DFT results

r2SCAN+rVV10 run on Na2SiP2 [Ibam] finished: volume = 21.4 Å³ per atom
r²SCAN run on Li2OsSi [R-3m] finished: D_calc = 7.32 g/cm3, ΔE vs. competing phases = -46 meV per atom, cohesion energy = 4.29 eV/atom, density of states at the Fermi energy = 0.20 per eV per atom
r²SCAN run on KNb3O12Th2 [Cmc2_1] finished: total magnetic moment per atom = 0.00 μB per atom
r2SCAN+rVV10 run on Al3BNa4S8 [P-4] finished: D_calc = 2.20 g/cm3, cohesion energy = 4.17 eV/atom
r²SCAN run on HNTi2 [P3m1] finished: phonon-limited electrical resistivity at 300 K in the lowest-resistivity direction = 13.14 μΩ-cm, ratio of the resistivity along the least conductive direction to that along the most conductive = 1.25, Ziman resistivity ρ_e-ph at T = 77 K (r²SCAN) = 0.81 μΩ-cm, r2SCAN phonon-limited TCR at 300 K = 0.47 % per K, Drude relaxation time at 300 K (r2SCAN) = 26.1 fs, plasma energy ħω_p (r2SCAN) = 3.52 eV
HSE06 run on I6SnSr2 [R-3m] finished: computed bandgap = 2.49 eV
r²SCAN run on YSb2Te [Cmcm] finished: volume = 30.0 Å³ per atom
r²SCAN run on Ga2InLuO6 [P31m] finished: total magnetic moment per atom = 0.00 μB per atom